Calculated properties

At the PBEsol level, tetragonal Fe₆SnGe (space group P4/mmm) (cell parameters taken from Fe₆AlGe) (remark: without LO-TO splitting) shows a highest Γ-point phonon frequency of 311 1/cm.

According to DD-r2SCANH, monoclinic NaScSTe (space group Cc) has a calculated electronic band gap of 2.79 eV.

At the PET-OMat-S (machine-learned potential) level, trigonal Tl₂AgIrCl₆ (space group P3̄m1) (cell parameters taken from Cs₂AgIrCl₆) shows a lowest zone-center optical phonon frequency (negative if imaginary) of -32.53 1/cm.

According to LDA, cubic MgTiAuLi (space group F4̄3m) has a calculated electronic band gap of 0.55 eV.

According to PET-OMat-S (machine-learned potential), monoclinic Ir₂Ag₅ (space group C2/m) has a volume of 17.1 Å3/atom.

According to PBEsol, MgHgSe2 (space group I-42d) (+2% uniaxial strain along [001]) (remark: without LO-TO splitting) has a highest Γ-point phonon frequency of 286 1/cm.

According to HSE06, LaAgSi (space group I41md) (+1.2% biaxial strain in the (001) plane) has a calculated electronic band gap of 0.00 eV.

According to PBEsol, trigonal CTi₂ (space group P3̄m1) has a formation enthalpy of -0.67 eV atom⁻¹.

At the MACE-MPA-0 (machine-learned potential) level, tetragonal HfAu₄ (space group I4/m) shows a lowest zone-center optical phonon frequency (negative if imaginary) of 64.10 1/cm.

According to r2SCAN, hexagonal TiIr₃ (space group P6₃/mmc) has a calculated electronic band gap of 0.00 eV.

At the PET-OMat-S (machine-learned potential) level, cubic RbKO (space group F4̄3m) shows a volume of 24.9 Å3/atom.

At the HSE06 level, YZrAl4 (space group F-43m) shows a ν_H of 0.175, a polycrystalline P-wave velocity of 7.091 km/s, a polycrystalline shear wave velocity of 4.449 km/s and a Debye temperature (elastic) of 548.3 K.

At the r2SCAN level, PtAl4Si (space group P4/mmm) shows a ρλ product along [001] of 20.26 10⁻¹⁶ Ω m².

At the r2SCAN level, tetragonal Al₃NAs₂ (space group I4̄m2) ((001)-plane biaxial strain: +1.5%) shows a unit-cell parameter a of 3.782 Å, a c of 15.04 Å, a mass density of 3.780 g/cc, an average distance from each atom to its closest neighbor of 2.225 Å, a shortest As–X distance (X in the first shell) of 2.399 Å and a longest As–neighbour distance in the first coordination sphere of 2.405 Å.

At the PBEsol level, trigonal Sn₂Zn₄SeTe₅ (space group P3m1) shows a volume of 24.5 Å3/atom.

According to PBEsol on HSE06 bands with spin–orbit coupling, orthorhombic Al₂NP (space group Pmn2₁) ((001)-plane biaxial strain: +1.5%) has a direction-averaged μ_e at 300 K of 540.9 cm²/(V s), an electron mobility at 300 K averaged over directions in the strained plane of 577.6 cm²/(V s), a μ_e at 300 K (⊥ strained plane) of 467.3 cm²/(V s), an isotropically averaged hole mobility (T = 300 K) of 95.38 cm²/(V s), a μ_p (∥ strained plane, avg., 300 K) of 110.4 cm²/(V s) and a component of the hole mobility tensor normal to the strained plane at 300 K of 65.36 cm²/(V s).